Calculated properties

r2SCAN meta-GGA predicts that CuAu-ordered AsGa$_2$P has a most intense Raman peak of 347 cm⁻¹, a % of total integrated Raman intensity in the dominant peak of 26, a Raman scattering efficiency S of the strongest mode of 520 ×10⁻⁹ per cm per sr, a sum of the scattering efficiencies of all Raman lines of 2000 ×10⁻⁹ per cm per sr and a mean ε$_∞$ of 10.33.

r2SCAN meta-GGA predicts that fluorite CaF$_2$ has a most intense Raman peak of 328 cm⁻¹, a % of total integrated Raman intensity in the dominant peak of 100, a Raman scattering efficiency S of the strongest mode of 14 ×10⁻⁹ per cm per sr, a sum of the scattering efficiencies of all Raman lines of 14 ×10⁻⁹ per cm per sr and a mean ε$_∞$ of 2.19. Experiment gives CaF2 (Fm-3m) an electronic permittivity of 2.04.

r2SCAN meta-GGA predicts that YNbO2(TeO3)2 (space group Cmce) has a calculated E$_g$ (direct) of 3.04 eV and a calculated E$_{gap}$ with SO coupling of 2.97 eV.

r2SCAN meta-GGA gives AgBiS$_2$ (space group #166) an E$_f$ of -0.3 eV atom⁻¹. Experiment gives AgBiS2 (phase not stated) a formation enthalpy of -118.6 kJ/mol (298 K, EMF).

r2SCAN + spin-orbit coupling predicts that electrons as charge carriers in AuGeP (space group #5) (remark: The undoped crystal's own electrons and holes change the coefficient by 10 μV/K or more up to 10¹⁸ per cm³ at 600 K and up to 10¹⁹ at 900 K, and the second set's often at heavier doping and lower temperature too. Those values, of which some even have their sign reversed, hang on the gap, and on giving electrons and holes the same relaxation time. r2SCAN usually makes a gap too narrow. HSE06 gives these bands a gap of 0.57 eV) has a largest ratio of power factor to scattering time at 300 K of 18 ×10¹⁰ W/(m K² s), a largest ratio of power factor to scattering time at 600 K of 52 ×10¹⁰ W/(m K² s) and a largest ratio of power factor to scattering time at 900 K of 86 ×10¹⁰ W/(m K² s).

r2SCAN meta-GGA predicts that the Sb 3d level in Al$_3$InSb$_4$ (space group #215) (reference: antimony, in space group 166) has a binding energy with respect to the top of the valence band of 527.38 eV, a core-level shift of -0.82 eV, an initial-state contribution to the binding energy shift of -1.31 eV and a BE shift due to core-hole screening of 0.49 eV.

r2SCAN meta-GGA predicts that B$_2$Li$_3$O$_6$Y (space group #14) has a √⟨u_a²⟩ of B at 298 K of 0.074 angstrom, a √⟨u_b²⟩ of B at 298 K of 0.081 angstrom, a root mean square atomic displacement (B, ∥ c, 298 K) of 0.076 angstrom, a √⟨u_a²⟩ of O at 298 K of 0.083 angstrom, a √⟨u_b²⟩ of O at 298 K of 0.097 angstrom and a root mean square atomic displacement (O, ∥ c, 298 K) of 0.085 angstrom.

HSE06 + spin-orbit coupling predicts that Nb$_3$Sb$_2$Te$_5$ (space group #217) has an undoped electrical conductivity over relaxation time at 600 K of 0.00011 ×10¹⁸ per Ω m s and an undoped electrical conductivity over relaxation time at 900 K of 0.0081 ×10¹⁸ per Ω m s.

r2SCAN meta-GGA predicts that Yb2FeS4 (space group Fd-3m) (at 300 K) has a percentage ratio of third-order to harmonic forces under classical thermal sampling of 22, a 100 × τ$_{4ph}$⁻¹/τ$_{total}$⁻¹ for heat-carrying modes of 8 and a coherence contribution to lattice thermal conductivity in percent of 2.

r2SCAN meta-GGA predicts that Au$_2$Nb$_3$ (space group #139) has a combined compliance S11 + S12 (0 K) of 3.63 1/TPa, a S$_{13}$ at 0 K of -1.79 1/TPa and a S$_{33}$ at 0 K of 5.35 1/TPa.

r2SCAN and r2SCAN+rVV10 gives SrZnSnSe4 (space group Ama2) (remark: signs depend on the cell's orientation) an electro-optic coefficient r$_{51}$ of -4.96 pm/V, an electro-optic coefficient r$_{42}$ of 3.51 pm/V, an electro-optic coefficient r$_{23}$ of 3.50 pm/V, an electro-optic coefficient r$_{13}$ of -3.30 pm/V and an electro-optic coefficient r$_{33}$ of 0.17 pm/V.

r2SCAN meta-GGA predicts that SrZr4(AsO4)6 (space group R-3) has a highest polar LO phonon frequency of 1024 cm⁻¹.

r2SCAN meta-GGA predicts that Ca$_2$O$_5$W (space group #5) has a C$_{11}$ of 127 GPa, a C$_{12}$ of 59.8 GPa, a C$_{13}$ of 60.0 GPa, a C$_{22}$ of 100 GPa, a C$_{23}$ of 72.2 GPa and a C$_{33}$ of 190 GPa.

r2SCAN meta-GGA gives Cd$_2$ClP$_3$ (space group #15) (calculated at 300 K) a median free path ℓ of the phonons that carry heat of 31 nm, a v$_{median}$ of heat-carrying phonons of 1.9 km/s and a median phonon lifetime (heat-carrying modes) of 14 ps.

r2SCAN meta-GGA predicts that InGeO3 (space group P-31m) has a nearest-neighbour Ge–O distance of 1.79 angstrom and a nearest-neighbour In–O distance of 2.16 angstrom.

r2SCAN+rVV10 gives Bi$_2$Mg$_2$Sr (space group #164) a percentage change in lattice constant a for a volume change of 1% of 0.31 and a percentage change in lattice constant c for a volume change of 1% of 0.37.